DFT results

LaY2Cu2Al7 in R-3m by r2SCAN → interband ε2 (3 eV) 16, interband ε2 (5 eV) 8.5
MnRh5Al4 in P4/mmm by r2SCAN → mean Bader basin volume (Mn) 10.5 Å³, mean Bader basin volume (Rh) 20.6 Å³, mean Bader basin volume (Al) 5.1 Å³
Fr2DyAgCl6 in Fm-3m by r²SCAN+rVV10 → nearest neighbours (Dy–Cl) 2.62 Å, nearest neighbours (Ag–Cl) 2.71 Å, nearest neighbours (Fr–Cl) 3.77 Å
CsMgI3 in P63/mmc by r²SCAN+rVV10 → calculated least direct gap 3.76 eV, calculated band gap with spin-orbit coupling 3.54 eV [observed: band gap 4.8 eV (CsNiCl3 type, approximate value)]